- Ge2SeTe (space group Cm, #8), (0 1 0)-oriented surface, thickness t = 4.0 Å: LAK (remark: doubtful: it includes the strain energy of another functional's geometry) specific surface energy 0.15 J m⁻²
- BiSbSTe2 (space group Cm, #8): rev-vdW-DF2 directionally averaged hole effective mass (harmonic mean) 0.279 m₀
- Sc4GaN5 (space group I4/mmm), In substituting for Sc (site 2 of 2), 1 in 20: HSE06 theoretical largest eigenvalue gap in the neighborhood of the Fermi level 1.418 eV, theoretical ε(lowest unoccupied) − ε(highest occupied) 1.418 eV
- Ag3SiTe4 (space group Pmn21, #31), neutral V_Ag (site 1 of 2), 32-atom cell, μi = μi(pure element): rMS-RPBEl (remark: doubtful: it includes the strain energy of another functional's geometry) defect formation energy 0.59 eV
- Ag2CdSnSe4 (space group I-42m), P substituting for Se, 1 in 20: r2SCAN+D3(BJ)-ATM net magnetic moment of the simulation cell (spin only) 1 Bohr magnetons, largest local magnetic moment (spin contribution) 0.300 Bohr magnetons
- In3P2As (space group Pmm2, #25), neutral V_P (site 1 of 3), 24-atom cell, μi = μi(pure element): PBEsol defect formation energy 2.30 eV
- RhAsS (space group Pca21), (010) surface, 5.8 Å film: r2SCAN VBM depth below vacuum 5.09 eV
- Tl2InBiBr6 (space group R3, #146), neutral O_i, 30-atom cell, μi = μi(pure element): PBEsol defect formation energy -1.19 eV
- NaLi2AgIn2Ga2S8 (space group C2, #5): PBEsol+D3(BJ) (remark: doubtful: it includes the strain energy of another functional's geometry) E_form -0.89 eV/atom
- Cu5Al (space group P-62m, #189), (10-10)-oriented surface, thickness t = 7.6 Å: r2SCAN+D4 vacuum work function 4.54 eV
- MgPtPd4 (space group Cmmm, #65), (0 1 0)-oriented surface, thickness t = 5.8 Å: r2SCAN+SOC near-Fermi-level density of states (DOS, window half-width ≈ 0.2 eV) 1.130 states/eV per atom
- Ga2GeO5 (space group Pnnm, #58), Sn_Ga (6-fold site), 1 of 8 replaced: GAM theoretical largest eigenvalue gap in the neighborhood of the Fermi level 1.859 eV, theoretical ε(lowest unoccupied) − ε(highest occupied) 0.000 eV
- Ca2AgCu4As3 (space group P-4m2), neutral Cu-on-As antisite (4-fold site), 30-atom cell: optPBE-vdW near-Fermi-level density of states (DOS, window half-width ≈ 0.4 eV) 0.302 states/eV per atom
- CeSn (space group P63/mmc), (10-10) surface, 7.5 Å film: BEEF-vdW vacuum work function 4.24 eV
- Mg4RhNi (space group P4/mmm): HSE06 (remark: doubtful: it includes the strain energy of another functional's geometry) E_form -0.33 eV/atom
- In3Al2Sb5 (space group Imm2, #44), (1 0 0)-oriented surface, thickness t = 9.0 Å: HSE06 average nearest-neighbor distance 2.713 angstrom, distance between the top and bottom atomic planes of the slab 7.433 angstrom, shortest interatomic contact 2.649 angstrom